Computed values

Compound; Case; Method; Static dielectric constant ε_0 in the a direction; Total (electronic + ionic) dielectric constant along b; Static ε_r along c
BaSnO3 perovskite; stress-free, space group Pm-3m, pseudocubic axes a ≤ b ≤ c, single domain at 0 K and fixed strain; r²SCAN+rVV10 with its own Born charges and ε∞; 18.0; 18.0; 18.1